Compound; Symmetry; Theory; Remark; Maximum on-site magnetic moment [μ_B]; Magnetic polarization J [T]
MnFe3In4O12; P63/mmc; r²SCAN+U; the magnetic order is undecided; 3.85; 0.00